1. bare Mo(110), surface Mo atom (bonded to 10 Mo, and to F of the adsorbate; 0.1 Å above the adsorbate-free surface's top heavy atom; one of 3 alike) beside intact adsorbed SiF4, coverage 0.89 per nm²: r2SCAN on r2SCAN+rVV10 geometries (remark: at best metastable, as a reacted form is lower) ground-state q_Bader(Mo) 0.22 e, Bader charge on Mo in the core-hole state, including the charge of the hole -0.22 e, spread of the Mo 3d5/2 initial-state shifts across like atoms (highest minus lowest) 0.11 eV